First-principles data

| Compound | Symmetry | Functional | Average volume per atom [Å3/atom] |
|---|---|---|---|
| Ag₂HgGeSe₃S | Pmn2₁, no. 31 | r2SCAN+rVV10 | 25.1 |